Crystal  Symmetry  Case  Method  Result
CaNdSc4O8  P21/c  -  r²SCAN  volume per atom 12.0 Å³ per atom
(100)-oriented CoSi4 surface  I4/mmm  spin-restricted  r²SCAN  surface energy per unit area 1.29 J/m2
SrLaCoCuGe2N2  Pmm2  -  PBEsol  volume per atom 15.9 Å³ per atom
Li6TiW(O2)8  C2/m  -  r²SCAN  crystallographic density D_x 4.00 g cm⁻³; signed distance to the hull of all other phases (positive above) 386 meV per atom; DOS at the Fermi level 0.10 per eV per atom
NH4Cd2F5  Pmmn  -  r2SCAN+rVV10  magnetization M 0.00 μ_B/atom
Ca2MgWO6  R3  -  HSE06  theoretical E_gap 4.97 eV
ScTc2  Fd-3m  -  r²SCAN  crystallographic density D_x 7.92 g cm⁻³; cohesive energy 5.80 eV/atom; DOS at the Fermi level 0.91 per eV per atom
TiInB  P-6m2  -  r²SCAN  enthalpy of formation -0.62 eV/atom
Nb2Ni8TlSb2  I4/mmm  -  r²SCAN  magnetization M 0.00 μ_B/atom
Zr2TeI2  P-62c  scheme: MBD-FI, parts: layers  HSE06+MBD-FI  exfoliation energy E_exf from HSE06 with the MBD-FI dispersion correction 16.1 meV/Å²
NaPb12MoS14  R-3  -  r2SCAN+rVV10  theoretical E_gap 0.63 eV
wulfenite (PbMoO4)  I41/a  (101) surface  r2SCAN+U  VBM depth below vacuum 6.19 eV